DFT results

exchange reaction NbCl5(g) + AlH3(g) → NbHCl4(g) + AlH2Cl(g); ωB97X-D3(BJ); Nb-H distance (new bond, first product) 1.70 Å; Mayer bond order of the new Nb-H bond in the first product 0.95; Nb Hirshfeld charge (first product) 0.70 e; newly formed Al–Cl bond distance in product 2 2.10 Å; Mayer's bond order for the new aluminum-chlorine bond in the second-listed product 1.18; Hirshfeld partial charge q(Al) in the second product 0.52 e